Simulation summary

At the r²SCAN level, neutral gallium on the arsenic site (GaAs) (site 2 of 2) in tetragonal ordered GaAs0.8Sb0.2 (space group I-4m2) (30-atom simulation cell) shows a mean outward shift of the defect site's first shell of neighbours of -0.029 Å and a largest shift of a host atom of 0.071 Å.